First-principles data

Task: estimate the DFT (r2SCAN) result for the (110) surface of Zr2O (Pbcn).
Answer: surface energy 1.75 J/m²

Q: What does DFT (r2SCAN) give for a (101)-oriented surface of AlCuSeS (I2_12_12_1, orthorhombic)?
A: The surface energy is 0.51 J/m².

Task: estimate the DFT (r2SCAN) result for a (110)-oriented surface of Zr7SiO16 (P1, triclinic).
Answer: surface energy 1.29 J/m²

Task: estimate the DFT (r2SCAN) result for a (110)-oriented surface of antiperovskite AlNd3C.
Answer: surface energy 1.01 J/m²

Task: estimate the r2SCAN+rVV10 result for a (20-23)-oriented surface of Sc4SbS3 (P6_3/mmc, hexagonal).
Answer: surface energy 1.14 J/m²

Task: estimate the r2SCAN+rVV10 result for the (331) surface of CaF2 (Fm-3m).
Answer: surface energy 0.77 J/m²
Experiment gives CaF2 (fluorite, Fm-3m) a surface energy of 0.45 J/m² (controlled cleavage).

Q: What does DFT (r2SCAN) give for a (110)-oriented surface of wolframite-type WNiO4?
A: The surface energy is 0.99 J/m².

Task: estimate the DFT (r2SCAN) result for a (01-12)-oriented surface of Sn3Li4Se8 (R-3m, rhombohedral).
Answer: surface energy 0.33 J/m²

Task: estimate the r2SCAN+rVV10 result for a (010)-oriented surface of RhNiAs6 (C2/m, monoclinic) (no spin).
Answer: surface energy 0.99 J/m²

Q: What does DFT (r2SCAN) give for a (010)-oriented surface of CrB-type NbB?
A: The surface energy is 3.46 J/m².

Task: estimate the r2SCAN+rVV10 result for a (102)-oriented surface of ordered ZnGe0.5Si0.5P2 (I-4, tetragonal).
Answer: surface energy 1.13 J/m²

Q: What does DFT (r2SCAN) give for the (20-21) surface of Mg6GaGe2 (P-62m)?
A: The surface energy is 0.81 J/m².

Task: estimate the r2SCAN+rVV10 result for a (113)-oriented surface of InAgTe2 (P-4m2, tetragonal) (remark: perhaps lowered by a distortion).
Answer: surface energy 0.41 J/m²

Task: estimate the DFT (r2SCAN) result for a (001)-oriented surface of Pt2Ge3 (Pnma, orthorhombic).
Answer: surface energy 1.10 J/m²

Q: What does DFT (r2SCAN) give for a (111)-oriented surface of Pt3Rh (I4/mmm, tetragonal)?
A: The surface energy is 1.99 J/m².

Q: What does DFT (r2SCAN) give for the (121) surface of LaMnO3 (Pnma)?
A: The surface energy is 0.99 J/m².

Task: estimate the r2SCAN+rVV10 result for the (21-30) surface of TlSc4Se3 (P63/mmc) (remark: perhaps lowered by a distortion).
Answer: surface energy 1.04 J/m²

Task: estimate the DFT (r2SCAN) result for a (11-24)-oriented surface of PdCeSb (P6_3/mmc, hexagonal).
Answer: surface energy 0.86 J/m²

Q: What does r2SCAN+rVV10 give for a (011)-oriented surface of Cd3Cs2Te4 (Ibam, orthorhombic)?
A: The surface energy is 0.35 J/m².

Q: What does r2SCAN+rVV10 give for a (110)-oriented surface of BeY2C2 (I4/mmm, tetragonal)?
A: The surface energy is 1.30 J/m².

Q: What does DFT (PBEsol) give for a (210)-oriented surface of murdochite-type MnNi6O8 (remark: may be polar)?
A: The surface energy is 1.30 J/m².

Q: What does DFT (r2SCAN) give for a (131)-oriented surface of Ta4SiC2 (Cmcm, orthorhombic)?
A: The surface energy is 2.30 J/m².

Q: What does DFT (r2SCAN) give for a (010)-oriented surface of SnHg7Cs16I8Br24 (Cm, monoclinic) (remark: perhaps lowered by a distortion)?
A: The surface energy is 0.30 J/m².

Q: What does DFT (r2SCAN) give for a (011)-oriented surface of Ga2Ta4C (Pbam, orthorhombic)?
A: The surface energy is 2.62 J/m².

Task: estimate the DFT (r2SCAN) result for the (041) surface of CeCu4Ga (Cmmm).
Answer: surface energy 1.38 J/m²

Q: What does DFT (r2SCAN) give for a (10-11)-oriented surface of Co2BiO6 (P-31m, trigonal)?
A: The surface energy is 0.88 J/m².

Q: What does r2SCAN+rVV10 give for the (001) surface of BiGa7Se20 (Cm) (remark: perhaps lowered by a distortion)?
A: The surface energy is 0.21 J/m².

Q: What does DFT (r2SCAN) give for a (111)-oriented surface of Ta3B2 (P4/mbm, tetragonal)?
A: The surface energy is 3.47 J/m².

Q: What does DFT (r2SCAN) give for a (11-20)-oriented surface of Th2Zn17-type Al2Fe15Sm2 (R-3m, rhombohedral)?
A: The surface energy is 1.87 J/m².

Q: What does DFT (r2SCAN) give for a (101)-oriented surface of Ba2Si5N8 (Pmn2_1, orthorhombic) (remark: perhaps lowered by a distortion)?
A: The surface energy is 1.78 J/m².

Task: estimate the r2SCAN+rVV10 result for a (01-11)-oriented surface of MgRb4Cl6 (R-3c, rhombohedral).
Answer: surface energy 0.34 J/m²

Q: What does DFT (r2SCAN) give for the (101) surface of TaMo2 (I4/mmm)?
A: The surface energy is 3.49 J/m².